RS-DDH gives zinc indium gallium selenide (ZnInGaSe4) [I-4] a theoretical E_gap of 1.98 eV.